Calculated properties

According to MACE-MPA-0 (machine-learned potential), LaOH (P4/nmm) has an average volume per atom of 15.4 Å³/atom.

At the DFT (PBE) level, a (100)-oriented orthorhombic In3PAsSb surface (Imm2, #44) (11.1 Å slab) shows an ionisation energy of 4.65 eV.

According to LDA (VWN), a (11-20)-oriented δ-AuSn surface (6.5 Å slab) (remark: doubtful: it includes the strain energy of another functional's geometry) has an E_surf of 0.92 J m-2.

According to DFT-LDA, Ba4I7Cl (Pm) has a transverse acoustic velocity v_T in polycrystalline form of 1.369 km s⁻¹ and an elastic-constant Debye temperature T_D of 137.4 K.

At the DFT (PBE) level, V substituting for Ti (next to 4 C and 2 N) in Ti2CN (P4/mmm) (1 in 16) shows a unit-cell parameter a of 3.024 Å, a unit-cell parameter c of 4.281 Å, an average of the 6 shortest interatomic distances from the doping site of 2.128 Å and a relative variation of the volume per atom of -0.712 %.

At the SevenNet-l3i5 (machine-learned potential) level, a (110)-oriented zinc-blende CdTe surface (11.4 Å slab) shows an E_surf of 0.19 J m-2.

At the DFT (PBE) level, a (11-20) slab of LuScSbBi (approx. thickness 9 Å, As instead of the outermost Bi) shows an average nearest-neighbor distance ⟨d_NN⟩ of 2.818 Å, a thickness t measured between outermost atomic centres of 6.849 Å and a separation between a replacement atom and the closest atom in the rest of the thin film of 2.706 Å.

At the AM05 level, a (11-20)-oriented rhombohedral LiCrSSe surface (R3m, #160) (7.2 Å slab) (remark: doubtful: it includes the strain energy of another functional's geometry) shows an E_surf of 0.77 J m-2.